Computed values

formula  space group  case  theory  result
vanadium tin sulfide (VSn2S6)  No. 164  under 2 GPa  r²SCAN  spin polarization P close to the Fermi level 89.81 %; maximum local spin moment 1.394 μ_B
Ta5TiC3Si3  Cm  -  PBEsol  min. C–1NN distance 2.088 Å; first-shell C bond distance (max.) 2.336 Å